First-principles data

CoTi [Pm-3m], neutral Ti vacancy, reconstructed, with one Co atom moved from its own site to a site of Ti, removed Ti referred to the pure element
functional: RPBE on rescaled r²SCAN geometries
remark: not checked against measurements; run without spin, though r2SCAN and PBEsol would make the crystal ferromagnetic; the whole cell distorts around the lone vacancy, so it may depend much on the cell's size
defect formation energy: 1.4 eV